Calculated properties

- LuCoO3 perovskite (Pnma, orthorhombic), (100) face, spin-unpolarized: r²SCAN surface formation energy 1.92 J/m²
- Pd2Se3 (R-3m): r²SCAN+rVV10 ΔEf -0.30 eV per atom
- Zr3Ge2 (P4/mbm, tetragonal): r²SCAN+rVV10 volume per atom 19.3 Å^3/atom
- Cs10AsNS8Cl4 (Imm2, orthorhombic), (110) face: r²SCAN (remark: perhaps lowered by a distortion) surface formation energy 0.23 J/m²
- Hf2AgN (Cmcm): r²SCAN ΔEf -1.00 eV per atom
- CrSnAsO6 (P42nm, tetragonal): r²SCAN+U calculated VBM–CBM gap 2.26 eV
- Ti2PtN (Cmcm, orthorhombic), S in dilute solid solution: r²SCAN solution energy of S on the N site -0.50 eV, solution energy of S on the N site at saturation 1.86 eV, relaxation volume of S on the N site 10.8 Å3
- Mg3Ta2O8 (C2/c): DD-r²SCANH with spin-orbit coupling lowest direct band-to-band transition energy minus band gap in DD-r2SCANH 0.00 eV
- Ni3Sn-type La3Al: r²SCAN incompressibility 39 GPa
- Y2AsS (R-3m): r²SCAN ΔEf -2.07 eV per atom
- Hf3SnO8 (P2): a learned potential, on slabs that it relaxed and DFT didn't area-weighted surface energy of the Wulff shape (MLIP-relaxed slabs, no DFT relaxation) 1.74 J/m², area fraction of the dominant facet family in the Wulff shape (MLIP-relaxed slabs, no DFT relaxation) 30 %, flatness of the equilibrium crystal shape from slabs relaxed with a machine-learning potential rather than DFT 1.1, elongation of the Wulff polyhedron based on surface slabs relaxed by a machine-learned force field instead of DFT 1.04, sphericity Ψ of the Wulff construction from slabs optimized with a machine-learned interatomic potential and not with DFT 0.94
- Ti3Se2S4 (P3m1, trigonal): r²SCAN+D4 ΔEf -1.45 eV per atom
- ZrFe3Ge2 (P6/mmm, hexagonal): r²SCAN ΔEf -0.26 eV per atom
- Rb16Hg7ZnF32 (Pmmm): r²SCAN0 ΔEf -2.48 eV per atom
- Ba8Sr2AgAu3O16 (P-4m2, tetragonal): r²SCAN ρ 7.24 g/cc, formation energy with respect to competing phases 42 meV per atom, E_coh 4.68 eV per atom
- UB12 (Fm-3m, cubic): r²SCAN elongation of the equilibrium morphology 1, equilibrium morphology flatness 1, weighted surface energy of the Wulff shape 3.10 J/m², energy of formation for a particle 5 nanometres in size -0.092 eV per atom, Wadell sphericity of the Wulff polyhedron 0.98, proportion of the equilibrium crystal habit covered by {100} faces 13.8 %